First-principles data

crystal & case & functional & remark & thermochemical threshold energy at 0 K [eV] \\
\hline
the gas-phase dissociative ionization e⁻ + CHF2CN → CHFCN + F⁺ + 2 e⁻ & parent molecule: difluoroacetonitrile & CCSD(T)//ωB97X-D3(BJ) & - & 21.90 \\
gas-phase ion-pair formation e⁻ + Mo(O)Et → MoO⁻ + C2H5⁺ + e⁻ & - & CCSD(T)//ωB97X-D3(BJ) & not checked against measurements; some of this molecule's thresholds have a large triples correction; a ground state's spin is unsure & 9.59 \\
gas-phase reaction e + Nb(NH₂) → Nb⁺ + NH₂ + 2e & - & B2GP-PLYP-D3(BJ)//ωB97X-D3(BJ) & not checked against measurements; an atom's spin-orbit lowering may be too small & 10.58 \\
gas-phase dissociative electron attachment e⁻ + Ta(tBu)Cl4 → TaCl4⁻ + tBu & - & r2SCAN-D4//ωB97X-D3(BJ) & not checked against measurements; a ground state's spin is unsure & 0.03 \\
gas-phase dissociative electron attachment e⁻ + AlMe2(OEt) → AlMe(OEt) + CH3⁻ & - & r2SCAN-D4//ωB97X-D3(BJ) & not checked against measurements & 3.37 \\
the gas-phase dissociative ionization e⁻ + SnMe3(OPh) → SnMe3⁺ + OPh + 2 e⁻ & - & r2SCAN-D4//ωB97X-D3(BJ) & not checked against measurements & 9.15 \\
ion-pair production in the gas phase (e + VOBr₂ → VBr₂⁺ + O⁻ + e) & - & CCSD(T)//ωB97X-D3(BJ) & not checked against measurements; some of this molecule's thresholds have a large triples correction & 13.54 \\
the gas-phase dissociative electron attachment e⁻ + ZrF(NH2) → ZrF⁻ + NH2 & - & CCSD(T)//ωB97X-D3(BJ) & not checked against measurements; a ground state's spin is unsure & 3.36 \\
the gas-phase dissociative ionization e⁻ + FeCpH → FeH + Cp⁺ + 2 e⁻ & - & ωB97M-V//ωB97X-D3(BJ) & not checked against measurements; unsure, as CCSD(T) disagrees & 11.87 \\
NH₂⁻ + HfCl(NH₂) fragmentation channel in DEA to gaseous HfCl(NH₂)₂ & - & ωB97M-V//ωB97X-D3(BJ) & not checked against measurements; the spin-orbit correction may lower a closed shell slightly too much & 3.69 \\
gas-phase ion-pair formation e⁻ + Se2 → Se⁺ + Se⁻ + e⁻ & parent molecule: diselenium & CCSD(T)//ωB97X-D3(BJ) & not checked against measurements & 10.84 \\
gas-phase EI fragmentation pathway GaF(OH)₂ + e⁻ → [GaF(OH)]⁺ + OH + 2e⁻ & - & PBE0-D3(BJ)//ωB97X-D3(BJ) & not checked against measurements & 12.64 \\
ion-pair production in the gas phase (e + CrO₂Cl₂ → CrOCl₂⁺ + O⁻ + e) & - & ωB97M-V//ωB97X-D3(BJ) & not checked against measurements; unsure, as CCSD(T) disagrees; the double hybrid and the other functionals disagree & 12.60 \\
the gas-phase ion-pair formation e⁻ + AlMeI → AlI⁺ + CH3⁻ + e⁻ & - & ωB97M-V//ωB97X-D3(BJ) & not checked against measurements & 10.12 \\
gas-phase DEA reaction InFBr₂ + e⁻ → InBr₂ + F⁻ & - & r2SCAN-D4//ωB97X-D3(BJ) & not checked against measurements & 1.11 \\
gas-phase ion-pair formation e⁻ + ZnMe(OSiH3) → ZnMe⁺ + SiH3O⁻ + e⁻ & - & PBE0-D3(BJ)//ωB97X-D3(BJ) & not checked against measurements & 8.74 \\
the gas-phase dissociative ionization e⁻ + GaF2I → GaFI⁺ + F + 2 e⁻ & - & ωB97M-V//ωB97X-D3(BJ) & not checked against measurements & 13.17 \\
gas-phase ion-pair formation e⁻ + GeCl4(PMe3) → GeCl3(PMe3)⁺ + Cl⁻ + e⁻ & - & B2GP-PLYP-D3(BJ)//ωB97X-D3(BJ) & not checked against measurements & 5.37 \\
gas-phase reaction e + PtI₃ → PtI₂ + I⁺ + 2e & - & CCSD(T)//ωB97X-D3(BJ) & not checked against measurements; includes a large, rough spin-orbit shift & 11.55 \\
dissociative electron ionisation of an isolated CH₂=CF molecule into F⁺, neutral CH₂C and 2 outgoing electrons & parent molecule: 1-fluorovinyl radical & B2GP-PLYP-D3(BJ)//ωB97X-D3(BJ) & not checked against measurements & 21.27 \\
gas-phase dissociative electron attachment e⁻ + SeH(NEtMe) → Se(NEtMe)⁻ + H & - & ωB97M-V//ωB97X-D3(BJ) & not checked against measurements & 1.27 \\
gas-phase DEA reaction CF₃CHO + e⁻ → CF₂CHO + F⁻ & parent molecule: trifluoroacetaldehyde & ωB97M-V//ωB97X-D3(BJ) & not checked against measurements & 1.47 \\
reaction Ir(PH₃)(g) + e⁻ → Ir(g) + PH₃⁺(g) + 2e⁻ & - & PBE0-D3(BJ)//ωB97X-D3(BJ) & not checked against measurements; includes a large, rough spin-orbit shift & 11.82 \\
HfH⁺ formation from gas-phase Hf(O)H (e⁻ + Hf(O)H → HfH⁺ + O + 2e⁻) & - & B2GP-PLYP-D3(BJ)//ωB97X-D3(BJ) & not checked against measurements & 14.70 \\